Calculated properties

GGA-PBEsol gives Sr₂MnTeO₆ (I4/m) (remark: not the ground state) a volume of 13 Å³/atom.